Computed values

GeSe (Ibam, orthorhombic) | SCAN (remark: doubtful: it includes the strain energy of another functional's geometry) | energy relative to the rocksalt structure: 85.90 meV/atom
h-BN-type MgO | SevenNet-l3i5 (machine-learned potential) | energy relative to the rocksalt structure: 39.95 meV/atom
zinc blende TiC | DFT (LDA) | energy relative to the rocksalt structure: 802.5 meV/atom
wurtzite LiF (P6<sub>3</sub>mc, hexagonal) | DFT (LDA) | energy relative to the rocksalt structure: 47.55 meV/atom
WC-type NbN (P-6m2, hexagonal) | SCAN (remark: doubtful: it includes the strain energy of another functional's geometry) | energy relative to the rocksalt structure: -241.5 meV/atom
TlI-type AgCl | DFT (r2SCAN) | energy relative to the rocksalt structure: 29.86 meV/atom
GeS (P6<sub>3</sub>mc, hexagonal) | DFT (PBE) | energy relative to the rocksalt structure: 96.75 meV/atom
wurtzite CdTe | DFT (r2SCAN) | energy relative to the rocksalt structure: -166.6 meV/atom
LuS (lutetium sulfide) (P6<sub>3</sub>mc, hexagonal) | DFT (PBE) (remark: doubtful: it includes the strain energy of another functional's geometry) | energy relative to the rocksalt structure: 469.2 meV/atom
GeTe (F-43m, cubic) | MACE-MPA-0 (machine-learned potential) (remark: doubtful: it includes the strain energy of another functional's geometry) | energy relative to the rocksalt structure: 232.4 meV/atom
GeSb (F-43m, cubic) | DFT (r2SCAN) (remark: doubtful: it includes the strain energy of another functional's geometry) | energy relative to the rocksalt structure: 158.0 meV/atom
SrO (strontium oxide) (P6<sub>3</sub>/mmc, hexagonal), wurtzite starting geometry | PBE+D3 | energy relative to the rocksalt structure: 80.11 meV/atom